{"compound": "wurtzite GaN with 41.7% Sc on the cation sublattice, the Sc atoms occupying only every other basal plane", "system": "relaxed lattice, Ga₂₈Sc₂₀N₄₈ simulation cell, single ferroelectric domain", "method": "HSE", "remark": "not checked against measurements", "33 component of the piezoelectric stress tensor e [C/m2]": 1.40, "31 component of the piezoelectric stress tensor e [C/m2]": -0.39, "15 component of the piezoelectric stress tensor e [C/m2]": -0.29, "substrate-clamped piezoelectric coefficient (e31,f) [C/m2]": -1.09}
{"compound": "Hf₀.₅Zr₀.₅O₂ (Pca2₁) doped with Ti at 6.25% of the cation sublattice", "system": "one Hf₁₅Zr₁₅Ti₂O₆₄ quasi-random supercell as a single-domain (111) film, equibiaxial strain of -3%, Voigt axes set with 1 on the long axis and 3 on the polarization vector counted from the fluorite structure", "method": "GGA-PBEsol", "remark": "not checked against measurements", "33 component of the piezoelectric stress tensor e [C/m2]": -2.23, "31 component of the piezoelectric stress tensor e [C/m2]": -1.24, "32 component of the piezoelectric stress tensor e [C/m2]": -1.97, "15 component of the piezoelectric stress tensor e [C/m2]": -0.19, "24 component of the piezoelectric stress tensor e [C/m2]": 0.88}
{"compound": "wurtzite AlN with Ca on 8.33% of the cation sites and Zr on 8.33% of the cation sites", "system": "(0001) film at -2% biaxial strain, one quasi-random Al40Ca4Zr4N48 cell, single domain", "method": "r²SCAN", "remark": "not checked against measurements", "33 component of the piezoelectric stress tensor e [C/m2]": 1.23, "31 component of the piezoelectric stress tensor e [C/m2]": -0.72, "15 component of the piezoelectric stress tensor e [C/m2]": -0.51, "substrate-clamped piezoelectric coefficient (e31,f) [C/m2]": -1.16}
{"compound": "polar orthorhombic ZrO₂ (space group 29) with cation-site Sr at 6.25% and compensating O vacancies on 3.12% of the O sublattice", "system": "one Zr₃₀Sr₂O₆₂ quasi-random supercell as a single-domain (001) film, equibiaxial strain of -2%, Voigt axes set with 1 on the long axis and 3 on the polarization vector counted from the fluorite structure", "method": "GGA-PBEsol", "remark": "not checked against measurements; functionals disagree widely", "33 component of the piezoelectric stress tensor e [C/m2]": -1.01}
{"compound": "polar Pca2₁ ZrO₂ with cation-site fractions of 12.5% Lu and 12.5% Nb", "system": "mechanically free, single Zr₂₄Lu₄Nb₄O₆₄ SQS, monodomain, long axis as 1, polarization as 3, sign of P taken from the fluorite reference", "method": "HSE", "remark": "not checked against measurements", "33 component of the piezoelectric stress tensor e [C/m2]": -1.77, "31 component of the piezoelectric stress tensor e [C/m2]": -3.00, "32 component of the piezoelectric stress tensor e [C/m2]": -2.21, "15 component of the piezoelectric stress tensor e [C/m2]": -0.48, "24 component of the piezoelectric stress tensor e [C/m2]": 0.69}
{"compound": "polar Pca2₁ HfO₂ with cation-site fractions of 6.25% La and 6.25% Nb", "system": "one Hf₂₈La₂Nb₂O₆₄ quasi-random supercell as a single-domain (001) film, equibiaxial strain of 0%, Voigt axes set with 1 on the long axis and 3 on the polarization vector counted from the fluorite structure", "method": "DFT-LDA", "remark": "not checked against measurements", "33 component of the piezoelectric stress tensor e [C/m2]": -1.65, "31 component of the piezoelectric stress tensor e [C/m2]": -1.48, "32 component of the piezoelectric stress tensor e [C/m2]": -1.35, "15 component of the piezoelectric stress tensor e [C/m2]": -0.17, "24 component of the piezoelectric stress tensor e [C/m2]": 0.77}
{"compound": "wz-AlN with a cation-site B concentration of 16.7%", "system": "(0001) layer biaxially strained by +1%, one quasi-random Al₄₀B₈N₄₈ structure, one polar domain", "method": "r²SCAN+rVV10", "remark": "not checked against measurements", "33 component of the piezoelectric stress tensor e [C/m2]": 1.51, "31 component of the piezoelectric stress tensor e [C/m2]": -0.40, "15 component of the piezoelectric stress tensor e [C/m2]": 0.01, "substrate-clamped piezoelectric coefficient (e31,f) [C/m2]": -0.87}
{"compound": "polar orthorhombic HfO₂ (space group 29) with cation-site Sr at 3.12% and compensating O vacancies on 1.56% of the O sublattice", "system": "one Hf₃₁SrO₆₃ quasi-random supercell as a single-domain (111) film, equibiaxial strain of -1%, Voigt axes set with 1 on the long axis and 3 on the polarization vector counted from the fluorite structure", "method": "r²SCAN+rVV10", "remark": "not checked against measurements", "33 component of the piezoelectric stress tensor e [C/m2]": -1.57, "31 component of the piezoelectric stress tensor e [C/m2]": -1.30, "32 component of the piezoelectric stress tensor e [C/m2]": -1.58, "15 component of the piezoelectric stress tensor e [C/m2]": -0.18, "24 component of the piezoelectric stress tensor e [C/m2]": 0.57}
{"compound": "wurtzite GaN with Sr on 16.7% of the cation sites and Ge on 16.7% of the cation sites", "system": "stress-free, one quasi-random Ga32Sr8Ge8N48 cell, single domain", "method": "GGA-PBEsol", "remark": "not checked against measurements; linear only in small strains; functionals disagree widely", "33 component of the piezoelectric stress tensor e [C/m2]": -0.19}
{"compound": "wurtzite ZnO with Mg on 16.7% of the cation sites", "system": "(0001) film at +1% biaxial strain, one quasi-random Zn40Mg8O48 cell, single domain", "method": "DFT-LDA", "remark": "not checked against measurements", "33 component of the piezoelectric stress tensor e [C/m2]": 1.53, "31 component of the piezoelectric stress tensor e [C/m2]": -0.61, "15 component of the piezoelectric stress tensor e [C/m2]": -0.47, "substrate-clamped piezoelectric coefficient (e31,f) [C/m2]": -1.49}
{"compound": "wz-GaN with a cation-site Gd concentration of 50%", "system": "σ = 0, monodomain, single SQS configuration, Ga₂₄Gd₂₄N₄₈", "method": "r²SCAN", "remark": "not checked against measurements", "33 component of the piezoelectric stress tensor e [C/m2]": 2.14, "31 component of the piezoelectric stress tensor e [C/m2]": -0.60, "15 component of the piezoelectric stress tensor e [C/m2]": -0.12, "substrate-clamped piezoelectric coefficient (e31,f) [C/m2]": -2.00}
{"compound": "wurtzite GaN with Mg on 4.17% of the cation sites and Zr on 4.17% of the cation sites", "system": "stress-free, one quasi-random Ga44Mg2Zr2N48 cell, single domain", "method": "GGA-PBEsol", "remark": "not checked against measurements", "33 component of the piezoelectric stress tensor e [C/m2]": 0.93, "31 component of the piezoelectric stress tensor e [C/m2]": -0.45, "15 component of the piezoelectric stress tensor e [C/m2]": -0.30, "substrate-clamped piezoelectric coefficient (e31,f) [C/m2]": -0.72}